First-principles data

Q: What does SevenNet-l3i5 (machine-learned potential) give for CaAl2SiGeO8 (P3)?
A: The formation enthalpy is -2.72 eV/atom.

Task: estimate the PET-MAD-S 1.6 (machine-learned potential) result for In3GaAlP5 (indium gallium aluminum phosphide) (R3m).
Answer: formation enthalpy -0.44 eV/atom

Task: estimate the DFT (PBEsol) result for V3SnO8 (vanadium tin oxide) (Immm).
Answer: formation enthalpy -2.20 eV/atom

Task: estimate the r2SCAN+D3(BJ) result for CHfN3Nb3 (I4mm).
Answer: formation enthalpy -1.26 eV/atom

Q: What does SCAN give for the Sc-Pt-Zn compound ScPtZn (I4mm) (remark: doubtful: it includes the strain energy of another functional's geometry)?
A: The formation enthalpy is -1.01 eV/atom.

Task: estimate the HSE06 hybrid DFT result for HfNb2TiC4 (hafnium niobium titanium carbide) (P2/m).
Answer: formation enthalpy -0.87 eV/atom

Task: estimate the MACE-MPA-0 (machine-learned potential) result for half-Heusler IrNbSn.
Answer: formation enthalpy -0.44 eV/atom

Q: What does WC give for the Zr-Pd-In compound ZrPd2In (Fm-3m) (remark: doubtful: it includes the strain energy of another functional's geometry)?
A: The formation enthalpy is -0.72 eV/atom.

Q: What does LAK give for Hf2GaP (hafnium gallium phosphide) (P6_3/mmc)?
A: The formation enthalpy is -0.83 eV/atom.

Q: What does revTPSS give for Cu2In4PSbSe4 (C222) (remark: doubtful: it includes the strain energy of another functional's geometry)?
A: The formation enthalpy is -0.23 eV/atom.

Task: estimate the LAK result for Pb3S3SeZn (R3m) (remark: doubtful: it includes the strain energy of another functional's geometry).
Answer: formation enthalpy -0.63 eV/atom

Q: What does PET-OMAD-S (machine-learned potential) give for the Ta-Au compound TaAu (P4/nmm)?
A: The formation enthalpy is -0.12 eV/atom.

Q: What does HSE06 hybrid DFT give for ScTiNi4Al2 (P4/mmm)?
A: The formation enthalpy is -0.66 eV/atom.

Q: What does HSE06 hybrid DFT give for the Co-Tl-Al compound Co3TlAl2 (P4/mmm)?
A: The formation enthalpy is 0.05 eV/atom.

Task: estimate the r2SCAN meta-GGA result for the V-Fe-Pt compound VFePt2 (P4/mmm) (remark: doubtful).
Answer: formation enthalpy -0.54 eV/atom

Task: estimate the LAK result for MgNi2Al (P4/mmm) (remark: doubtful: it includes the strain energy of another functional's geometry).
Answer: formation enthalpy -0.34 eV/atom

Q: What does DFT-LDA give for the Ti-Au compound TiAu2 (I4/mmm)?
A: The formation enthalpy is -0.50 eV/atom.

Q: What does MS1 give for Li2NaSSe8 (Imm2) (remark: doubtful: it includes the strain energy of another functional's geometry)?
A: The formation enthalpy is -0.38 eV/atom.

Task: estimate the revTPSS result for Rb2ScGaBr6 (rubidium scandium gallium bromide) (R-3) (remark: doubtful: it includes the strain energy of another functional's geometry).
Answer: formation enthalpy -1.63 eV/atom

Task: estimate the HSE06 hybrid DFT result for CSiGe2 (Pmm2).
Answer: formation enthalpy 0.46 eV/atom

Q: What does MS-PBEl give for Cd3Ga3Te2SeI3 (P31m) (remark: doubtful: it includes the strain energy of another functional's geometry)?
A: The formation enthalpy is -0.38 eV/atom.

Q: What does r2SCAN+SOC give for Hf3In2Al (P4/mmm)?
A: The formation enthalpy is -0.31 eV/atom.

Q: What does rVV10 give for In2HfN2 (indium hafnium nitride) (R-3m)?
A: The formation enthalpy is -0.63 eV/atom.

Q: What does r2SCAN+rVV10+SOC give for Cu2Ga2S3Te (C2)?
A: The formation enthalpy is -0.62 eV/atom.